Calculated properties

According to DFT (r2SCAN), the (1 0 3) facet of PrCo2As2 in I4/mmm has a surface energy of 0.86 J/m².
At the r2SCAN+rVV10 level, the (10-10) surface of ZrS (zirconium monosulfide) in P6$_3$/mmc shows a surface energy of 1.50 J/m².
According to DFT (r2SCAN), LaCuSe$_2$(111) in P2$_1$/c has a surface energy of 0.49 J/m².
According to DFT (r2SCAN), the (11-20) surface of Ce2NiRh3 in R-3m has a surface energy of 1.46 J/m².
At the DFT (r2SCAN) level, HfBeB(20-23) in P6$_3$/mmc shows a surface energy of 2.86 J/m².
At the r2SCAN+rVV10 level, the (001) surface of Sc5CN4 in I4/m shows a surface energy of 1.64 J/m².
At the DFT (r2SCAN) level, Ag$_2$GeTe$_2$S(100) in Cmc2$_1$ shows a surface energy of 0.10 J/m².
At the DFT (r2SCAN) level, the (100) surface of Ni9GaB8 in Cmcm (no spin) shows a surface energy of 1.99 J/m².